Simulation summary

r²SCAN predicts that Y₃Ga₃Ir₂O₁₂ in Ia3̄d has a formation enthalpy of -2.42 eV/atom.